Calculated properties

At the optB86b-vdW level, Nb$_{4}$Ga$_{2}$BC in P$\bar{3}$1m, trigonal (remark: doubtful: it includes the strain energy of another functional's geometry) shows an energy of mixing ΔE$_{mix}$ (reference states: Nb$_{2}$GaC and Nb$_{2}$GaB, both in space group P63/mmc) of -15.91 meV atom⁻¹. According to DFT (PBEsol), Nb$_{12}$Ga$_{6}$B$_{5}$C in P$\bar{3}$1m, trigonal (remark: doubtful) has an energy of mixing ΔE$_{mix}$ (reference states: Nb$_{2}$GaC and Nb$_{2}$GaB, both in space group P63/mmc) of -9.639 meV atom⁻¹.